With r2SCAN on HSE06 geometries, we obtain for Ga on Al's site next to a vacancy of N in wurtzite AlN in P63mc (charge 0, spin 1/2, about C1 symmetry, nucleus: Al with 3 N at 1.89 to 1.91 Å, 2.96 Å from the atom with the most spin) a ²⁷Al nuclear quadrupole coupling constant (NQCC) of 9.61 MHz and a net spin within the atom's Voronoi cell of 0.079 electrons.